| compound | symmetry | case | theory | calculated band gap [eV] |
|---|---|---|---|---|
| AuTa | P4/nmm | +1.2% uniaxial strain along [100] | HSE | 0.0 |